## monoclinic K₂CoNiO₃ (space group C2/c)
PBE+U results
net magnetic moment μ: 0.00 μ_B/atom

## elpasolite Rb₂KCrF₆
hybrid DFT (HSE06) results
net magnetic moment μ: 0.30 μ_B/atom

## Mn3InC (space group Pm-3m)
revPBE results
net magnetic moment μ: 1.25 μ_B/atom

## Zr2WVO8 (space group Cmmm), -1% biaxial strain in the (001) plane
DFT (r2SCAN) results
net magnetic moment μ: 0.25 μ_B/atom

## Cs4Mg3CoF12 (space group R-3m)
PBE+U results
net magnetic moment μ: 0.15 μ_B/atom

## tetragonal Pb₂FeHgO₄ (space group P4/mmm)
WC results
net magnetic moment μ: 0.39 μ_B/atom

## hexagonal NbFe₆Ge₆ (space group P6/mmm), AFM, alternating (0001) planes
r2SCAN+rVV10 results
net magnetic moment μ: 0.00 μ_B/atom

## V2MnCo (space group P4/mmm)
vdW-DF-cx results
net magnetic moment μ: 0.34 μ_B/atom